Simulation summary

HgS (Pmmn) was studied in MS-PBEl (remark: doubtful: the gap is so narrow that the bands may be crossed or inverted), where its calculated lowest direct bandgap equals 0.065 eV. When HgS (hexagonal, P3121) is measured, the band gap is 2.0 eV (300 K). VTa (P4/nmm) (superlattice with a 4 + 4 repeat) was studied in PBEsol, where its intrinsic resistivity at 300 K equals 25.3 micro-ohm cm. Within vdW-DF3-opt2, SnPb<sub>3</sub>S<sub>2</sub>Te<sub>2</sub> (P3m1) (P = 6 GPa) is found to have a density of states within about 0.2 eV of the Fermi energy of 0.371 states/eV per atom. Ba3InO (Pm-3m) (+1% biaxial strain in the (001) plane) was studied in r²SCAN, where its density of states within about 0.2 eV of the Fermi energy equals 0.947 states/eV per atom, its ħω_p (directional average) equals 3.129 eV, its intraband plasma energy for polarisation parallel to the basal plane equals 3.128 eV, its unscreened plasma frequency along c equals 3.131 eV, its ρ<sub>0λ</sub> averaged over transport directions equals 16.87 10⁻¹⁶ Ω m² and its basal-plane ρλ equals 17.01 10⁻¹⁶ Ω m².